Calculated properties

With PBE+D3(BJ), we obtain for orthorhombic As (at 2 gigapascals) a lowest Γ-point phonon frequency excluding acoustic modes (imaginary reported as negative) of -35.97 1/cm.
With PBE, we obtain for Zr3Si5C8 (P3m1) a lowest Γ-point phonon frequency excluding acoustic modes (imaginary reported as negative) of -26.81 1/cm.
With PET-OMat-S (machine-learned potential), we obtain for Ge2Te5Y2 (P-3m1, No. 164) a lowest Γ-point phonon frequency excluding acoustic modes (imaginary reported as negative) of -78.91 1/cm.
Calculations on cuprite-type Ag2O ([110] axis strained uniaxially by +0.75%) with PBEsol yield a lowest Γ-point phonon frequency excluding acoustic modes (imaginary reported as negative) of 43.50 1/cm.
Calculations on half-Heusler ScPdSb (F-43m) with PBEsol yield a lowest Γ-point phonon frequency excluding acoustic modes (imaginary reported as negative) of 174.2 1/cm.
With Stillinger-Weber (force field), we obtain for Hg2SSe (P63mc, No. 186) a lowest Γ-point phonon frequency excluding acoustic modes (imaginary reported as negative) of 32.80 1/cm.
With rev-vdW-DF2, we obtain for anatase O2Ti a lowest Γ-point phonon frequency excluding acoustic modes (imaginary reported as negative) of 127.3 1/cm.
With PBEsol, we obtain for CaMg2Sb2 (P-3m1, No. 164) (+1.5% biaxial strain in (0001), no Poisson relaxation) a lowest Γ-point phonon frequency excluding acoustic modes (imaginary reported as negative) of 74.83 1/cm.
Calculations on B7InN8 (Cmm2, No. 35) with PET-OMat-S+D3(BJ) (machine-learned potential) yield a lowest Γ-point phonon frequency excluding acoustic modes (imaginary reported as negative) of -291.3 1/cm.
With SevenNet-l3i5+D3(BJ) (machine-learned potential), we obtain for HfPtS4 (P2/m, No. 10) a lowest Γ-point phonon frequency excluding acoustic modes (imaginary reported as negative) of 27.31 1/cm.
Calculations on HfSiGe2 (R3m) with PET-MAD-S 1.6 (machine-learned potential) yield a lowest Γ-point phonon frequency excluding acoustic modes (imaginary reported as negative) of 32.71 1/cm.
Calculations on Li6O2ClBr (P4/mmm) (+2% biaxial strain in the (001) plane, other dimensions held) with MACE-MPA-0 (machine-learned potential) yield a lowest Γ-point phonon frequency excluding acoustic modes (imaginary reported as negative) of 81.90 1/cm.